Crystal; Case; Theory; Remark; Result
freestanding (011)-oriented ZrO2 thin film 8 cation layers thick, cut from the ferroelectric orthorhombic Pca2_1 phase; after in-plane cell relaxation, using pre-relaxation areas, no surface passivation, c as polar axis, P+ and P− faces as cut; r²SCAN+rVV10; "not checked against measurements; the film left that phase as it relaxed, and what it became depends on the search"; "mean nearest-neighbor cation–anion distance in cation layer 1 from the polarization's positive face 2.116 Å; mean nearest-neighbor cation–anion distance in cation layer 2 from the polarization's positive face 2.145 Å; mean nearest-neighbor cation–anion distance in cation layer 3 from the polarization's positive face 2.131 Å; mean nearest-neighbor cation–anion distance in cation layer 4 from the polarization's positive face 2.135 Å; mean nearest-neighbor cation–anion distance in cation layer 5 from the polarization's positive face 2.135 Å; mean nearest-neighbor cation–anion distance in cation layer 6 from the polarization's positive face 2.131 Å"
free-standing (011) slab of antipolar orthorhombic (Pbca) Hf0.5Zr0.5O2 with 5 cation layers; indexed with a = 10.0 Å, b = 5.2 Å, c = 5.1 Å, alternating Hf/Zr layers, no adsorbates; r²SCAN+rVV10; "not checked against measurements; it may have no barrier to the lower form; only metastable"; "avg. bond length (cation layer no. 1 from the higher-vacuum-level surface) 2.040 Å; avg. bond length (cation layer no. 2 from the higher-vacuum-level surface) 2.147 Å; avg. bond length (cation layer no. 3 from the higher-vacuum-level surface) 2.162 Å; avg. bond length (cation layer no. 4 from the higher-vacuum-level surface) 2.152 Å; avg. bond length (cation layer no. 5 from the higher-vacuum-level surface) 2.054 Å"